compound	system	theory	remark	result
wurtzite GaN alloyed with Be and Hf at 16.7% and 16.7% of the cation sites, respectively	no applied stress, one SQS realization with cell contents Ga$_{32}$Be$_8$Hf$_8$N$_{48}$, uniformly poled (one domain)	hybrid DFT (HSE06)	not checked against measurements	e33 1.91 C/m2; e31 -0.46 C/m2; e15 -0.15 C/m2; e$_{31}$,eff of a substrate-clamped thin film -1.28 C/m2
polar orthorhombic (Pca21) ZrO$_2$ with Ca on 3.12% of the cation sites and W on 3.12% of the cation sites	stress-free, one Zr$_{30}$CaWO$_{64}$ SQS, monodomain, 1 = long axis, 3 = polarization direction with fluorite as the nonpolar reference	DFT (LDA)	not checked against measurements	e33 -1.80 C/m2; e31 -1.41 C/m2; e32 -1.70 C/m2; e15 -0.19 C/m2; e24 0.78 C/m2
polar orthorhombic (Pca21) ZrO2 with Nd on 6.25% of the cation sites and compensating vacancies on 1.56% of the O sites	(001) film at 0% biaxial strain, one quasi-random Zr30Nd2O63 cell, single domain, axis 1 the long one and 3 along the polarization as counted from fluorite	r2SCAN+rVV10	not checked against measurements	e33 -1.72 C/m2; e31 -1.53 C/m2; e32 -1.91 C/m2; e15 -0.24 C/m2; e24 0.70 C/m2
polar Pca2₁ phase of ZrO$_2$ with 3.12 cat.% Zn and compensating vacancies on 1.56% of O sites	(001)-oriented film, ε = +2% (biaxial), one Zr$_{31}$ZnO$_{63}$ special quasirandom structure, monodomain, x1 along the long cell axis, x3 along P referenced to fluorite	DFT-PBEsol	not checked against measurements	e33 -1.98 C/m2; e31 -2.75 C/m2; e32 -2.09 C/m2; e15 -0.51 C/m2; e24 0.59 C/m2
wurtzite GaN with Sr on 8.33% of the cation sites and Hf on 8.33% of the cation sites	stress-free, one quasi-random Ga40Sr4Hf4N48 cell, single domain	hybrid DFT (HSE06)	not checked against measurements	e33 0.90 C/m2; e31 -0.40 C/m2; e15 -0.31 C/m2; e$_{31}$,eff of a substrate-clamped thin film -0.71 C/m2
polar orthorhombic (Pca21) Hf0.5Zr0.5O2 with Y on 6.25% of the cation sites and Cl on 3.12% of the anion sites	stress-free, one quasi-random Hf15Zr15Y2O62Cl2 cell, single domain, axis 1 the long one and 3 along the polarization as counted from fluorite	DFT (r2SCAN)	not checked against measurements	e33 -1.52 C/m2; e31 -1.95 C/m2; e32 -1.78 C/m2; e15 -0.30 C/m2; e24 0.56 C/m2
polar Pca2₁ phase of HfO$_2$ with 6.25 cat.% Lu and compensating vacancies on 1.56% of O sites	(001)-oriented film, ε = +2% (biaxial), one Hf$_{30}$Lu$_2$O$_{63}$ special quasirandom structure, monodomain, x1 along the long cell axis, x3 along P referenced to fluorite	DFT (LDA)	not checked against measurements	e33 -1.86 C/m2; e31 -1.98 C/m2; e32 -1.46 C/m2; e15 -0.38 C/m2; e24 0.52 C/m2
polar orthorhombic (Pca21) ZrO$_2$ with La on 3.12% of the cation sites and V on 3.12% of the cation sites	stress-free, one Zr$_{30}$LaVO$_{64}$ SQS, monodomain, 1 = long axis, 3 = polarization direction with fluorite as the nonpolar reference	r2SCAN+rVV10	not checked against measurements	e33 -1.96 C/m2; e31 -2.37 C/m2; e32 -2.06 C/m2; e15 -0.40 C/m2; e24 0.78 C/m2
polar Pca2₁ phase of ZrO$_2$ with 12.5 cat.% Y and compensating vacancies on 3.12% of O sites	(001)-oriented film, ε = 0% (biaxial), one Zr$_{28}$Y$_4$O$_{62}$ special quasirandom structure, monodomain, x1 along the long cell axis, x3 along P referenced to fluorite	DFT (LDA)	not checked against measurements; a more distorted form of the stress-free polar phase is lower	e33 -0.95 C/m2; e31 1.47 C/m2; e32 -1.09 C/m2; e15 0.17 C/m2; e24 0.93 C/m2
polar orthorhombic (Pca21) HfO$_2$ with Mg on 6.25% of the cation sites and Mo on 6.25% of the cation sites	stress-free, one Hf$_{28}$Mg$_2$Mo$_2$O$_{64}$ SQS, monodomain, 1 = long axis, 3 = polarization direction with fluorite as the nonpolar reference	r2SCAN+rVV10	not checked against measurements	e33 -1.53 C/m2; e31 -2.27 C/m2; e32 -1.60 C/m2; e15 -0.34 C/m2; e24 0.68 C/m2
polar orthorhombic (Pca21) ZrO$_2$ with Zn on 6.25% of the cation sites and W on 6.25% of the cation sites	stress-free, one Zr$_{28}$Zn$_2$W$_2$O$_{64}$ SQS, monodomain, 1 = long axis, 3 = polarization direction with fluorite as the nonpolar reference	DFT (r2SCAN)	not checked against measurements	e33 -1.93 C/m2; e31 -3.28 C/m2; e32 -2.40 C/m2; e15 -0.44 C/m2; e24 0.71 C/m2
polar orthorhombic (Pca21) HfO2 with Sr on 3.12% of the cation sites, compensating vacancies on 1.56% of the O sites and uncompensated vacancies on 3.12% of the O sites	stress-free, one quasi-random Hf31SrO61 cell, single domain, axis 1 the long one and 3 along the polarization as counted from fluorite	r2SCAN+rVV10	not checked against measurements	e33 -1.54 C/m2; e31 -1.33 C/m2; e32 -1.41 C/m2; e15 -0.21 C/m2; e24 0.54 C/m2
wurtzite GaN doped with Ca on 18.8% of cation sites and charge-compensated by vacancies on 6.25% of the N sites	no applied stress, one SQS realization with cell contents Ga$_{39}$Ca$_9$N$_{45}$, uniformly poled (one domain)	DFT (LDA)	not checked against measurements; the gap is narrow, which makes responses unsure	e33 1.16 C/m2; e31 -0.50 C/m2; e15 -0.35 C/m2; e$_{31}$,eff of a substrate-clamped thin film -0.92 C/m2
wz-GaN alloyed with P at an anion fraction of 2.08%	Ga$_{48}$PN$_{47}$ supercell, cell relaxed to zero stress, no domain walls	DFT (LDA)	not checked against measurements	e33 0.77 C/m2; e31 -0.44 C/m2; e15 -0.31 C/m2; e$_{31}$,eff of a substrate-clamped thin film -0.63 C/m2
wz-ZnO alloyed with S at an anion fraction of 8.33%	Zn$_{48}$O$_{44}$S$_4$ supercell, cell relaxed to zero stress, no domain walls	r2SCAN+rVV10	not checked against measurements	e33 1.25 C/m2; e31 -0.62 C/m2; e15 -0.50 C/m2; e$_{31}$,eff of a substrate-clamped thin film -1.25 C/m2
polar orthorhombic (Pca21) Hf0.5Zr0.5O2 with La on 6.25% of the cation sites and H on 3.12% of the anion sites	stress-free, one quasi-random Hf15Zr15La2O62H2 cell, single domain, axis 1 the long one and 3 along the polarization as counted from fluorite	hybrid DFT (HSE06)	not checked against measurements	e33 -1.36 C/m2; e31 -1.94 C/m2; e32 -1.54 C/m2; e15 -0.34 C/m2; e24 0.50 C/m2
wurtzite GaN with Ca on 16.7% of the cation sites and Zr on 16.7% of the cation sites	(0001) film at 0% biaxial strain, one quasi-random Ga32Ca8Zr8N48 cell, single domain	DFT (r2SCAN)	not checked against measurements	e33 1.37 C/m2; e31 -0.59 C/m2; e15 -0.28 C/m2; e$_{31}$,eff of a substrate-clamped thin film -1.28 C/m2
wurtzite ZnS with Ca on 8.33% of the cation sites	stress-free, one quasi-random Zn44Ca4S48 cell, single domain	hybrid DFT (HSE06)	not checked against measurements	e33 0.44 C/m2; e31 -0.18 C/m2; e15 -0.11 C/m2; e$_{31}$,eff of a substrate-clamped thin film -0.36 C/m2
polar orthorhombic (Pca21) Hf$_{0.5}$Zr$_{0.5}$O$_2$ with Y on 6.25% of the cation sites and P on 6.25% of the cation sites	stress-free, one Hf$_{14}$Zr$_{14}$Y$_2$P$_2$O$_{64}$ SQS, monodomain, 1 = long axis, 3 = polarization direction with fluorite as the nonpolar reference	DFT-PBEsol	not checked against measurements; functionals disagree widely	e33 -0.65 C/m2
polar orthorhombic (Pca21) ZrO2 with Sn on 6.25% of the cation sites	(001) film at 0% biaxial strain, one quasi-random Zr30Sn2O64 cell, single domain, axis 1 the long one and 3 along the polarization as counted from fluorite	DFT (LDA)	not checked against measurements	e33 -1.98 C/m2; e31 -1.63 C/m2; e32 -1.84 C/m2; e15 -0.24 C/m2; e24 0.69 C/m2
Zr-doped wurtzite ZnO with Zr on 4.17% of cation sites and charge-compensating vacancies on 4.17% of cation sites	no applied stress, one SQS realization with cell contents Zn$_{44}$Zr$_2$O$_{48}$, uniformly poled (one domain)	r2SCAN+rVV10	not checked against measurements	e33 1.27 C/m2; e31 -0.62 C/m2; e15 -0.50 C/m2; e$_{31}$,eff of a substrate-clamped thin film -1.40 C/m2
polar orthorhombic (Pca21) Hf$_{0.5}$Zr$_{0.5}$O$_2$ with Zn on 3.12% of the cation sites and W on 3.12% of the cation sites	stress-free, one Hf$_{15}$Zr$_{15}$ZnWO$_{64}$ SQS, monodomain, 1 = long axis, 3 = polarization direction with fluorite as the nonpolar reference	DFT-PBEsol	not checked against measurements	e33 -1.53 C/m2; e31 -2.02 C/m2; e32 -1.68 C/m2; e15 -0.30 C/m2; e24 0.67 C/m2